We ran DFT (r2SCAN) on an O atom (bonded to 1 In and 2 Ga; 2.35 Å from the defect) at an O vacancy holding one H (charge -1; as H on metal; the missing O was bonded to 1 In and 2 Ga; nearest metals Ga at 1.6 Å, Ga at 2.2 Å, In at 2.5 Å, Ga at 2.7 Å and Ga at 3.5 Å) in amorphous In-Ga-Zn oxide (In:Ga:Zn = 2:3:1) (remark: such values missed their lab check; a learned potential made the glass; it may ionize in a larger cell; metals trap two of the electrons, and in HSE06 such forms are almost never as stable as charge +1) and found that its ¹⁷O quadrupole coupling C_Q (eQV_zz/h) is 5.65 MHz and its electric field gradient asymmetry parameter is 0.28. When the loss of one H atom from adsorbed CH2NH to the W(110) surface, leaving CHNH* and H* is calculated with harmonic transition-state theory on rev-vdW-DF2 (remark: this method missed its lab check on barriers), the log₁₀ of the forward rate constant k_f (s⁻¹) at 200 °C is 11.0, the log₁₀ of the forward rate constant k_f (s⁻¹) at 300 °C is 11.4, the log₁₀ of the forward rate constant k_f (s⁻¹) at 400 °C is 11.7, the log10 of the reverse reaction rate per site in s⁻¹ at unit coverages and 300 °C is 4.5 and the reactive sticking coefficient at 300 °C (log10) is 0.0. We ran rev-vdW-DF2//r2SCAN+rVV10 on the reaction Ru(PhEt)(Et-chd·H)* + H2 → RuH(PhEt)(Et-chd·H)* + H* (with that H on an atom that held the fragment) on Cu2O(100) with 5.6 bridging OH per nm² (a model of copper's native oxide), carrying the product of O-H* + Ru(PhEt)(Et-chd) → O-Ru(PhEt)(Et-chd·H)* (1.43 nm² cell) (remark: not checked against measurements; a lower path may exist) and found that its activation energy from the adsorbed state is 1.02 eV and its apparent barrier (transition state vs. separated reactants) is 0.92 eV. We ran r2SCAN+rVV10//rev-vdW-DF2 on the loss of one H atom from adsorbed CH3NHCHCH2 to the Ru(0001) surface, leaving CH3NHCCH2* and H* (remark: the same calculation in rev-vdW-DF2 missed its lab check) and found that its transition-state energy relative to the adsorbed reactant is 0.33 eV and its E_TS relative to the gas-phase reactant is -2.10 eV. When interstitial H in beta-Si3N4 (P63/m) (charge 0, spin 1/2, about C3h symmetry, nucleus: Si with 4 N at 1.73 to 1.74 Å, 3.06 Å from the atom with the most spin, mean of 6 alike) is calculated with PBEsol on HSE06 geometries (remark: this charge is never the stable one; the isotropic part lacks core polarization), the A_iso(²⁹Si) is -0.33 MHz and the A_dip(²⁹Si) (A∥ = A_iso + 2A_dip) is -0.63 MHz. We ran RPBE-D3//r2SCAN+rVV10 on AlMe2(OiPr) adsorbed on Si(100)-(2×1), with one H on each dimer atom (coverage 0.85 per nm², intact) (remark: not checked against measurements; counts from the monomer, though the vapour can be largely dimers; at best metastable, as a reacted form is lower in r2SCAN+rVV10) and found that its energy of adsorption, negative when adsorption is favorable is -0.49 eV. When an isolated neutral Ca–V atom pair (lowest electronic state found, classical scattering by the repulsive part of the potential, by centre-of-mass energy) is calculated with scalar-relativistic PBE0 (remark: not checked against measurements), the momentum transfer cross-section σ_mt at a collision energy of 100 eV is 3.24 Å², the momentum transfer cross-section σ_mt at a collision energy of 300 eV is 1.88 Å², the momentum transfer cross-section σ_mt at a collision energy of 1000 eV is 0.965 Å² and the momentum transfer cross-section σ_mt at a collision energy of 3000 eV is 0.450 Å². We ran DFT (r2SCAN) on an extra Al atom in organosilicate glass (SiCOH) with one methyl group to three Si (mean over cells' lowest sites) (remark: not checked against measurements; the glass is a bond-switching model) and found that its ε(2+/1+) − E_v is 0.65 eV and its ε(1+/0) − E_v is 4.51 eV. We ran scalar-relativistic Hartree-Fock on an isolated neutral C–Tl atom pair (lowest electronic state found, spin-unrestricted) (remark: unlike r2SCAN's) and found that its number of excess majority-spin electrons at a distance of 1.6 Å is 3. We ran ωB97X-D3(BJ) on the product complex of the gas-phase silylation WH2Cp2 + SiH4 → WH2(SiH3)Cp + CpH (singlet) and found that its r(W–C) of the scissile bond is 2.24 Å, its Mayer bond order of the W–C bond broken in the reaction is 2.55, its r(H–Si) of the scissile bond is 3.14 Å, its Mayer bond order of the H–Si bond broken in the reaction is 0.00, its W–Si distance (bond formed in the reaction) is 2.49 Å and its bond order (Mayer) of the W–Si bond formed on going from reactants to products is 0.87. We ran CCSD(T)//ωB97X-D3(BJ) on dissociative electron ionisation of an isolated SbF3 molecule into SbF2⁺, atomic fluorine and 2 outgoing electrons (remark: not checked against measurements) and found that its minimum energy thermochemically required for the reaction at 0 K is 13.64 eV. We ran hybrid DFT (HSE06) on an O vacancy in amorphous In-Ga-Zn oxide (In:Ga:Zn = 3:1:1) (168-atom sample no. 2, Fermi level at the conduction band minimum, against ½O2) (remark: a learned potential made the glass; not checked against measurements) and found that its ΔE_f of the most stable configuration among the sites, q = +2 is 0.89 eV and its ΔE_f of the most stable configuration among the sites, q = 0 is 2.59 eV.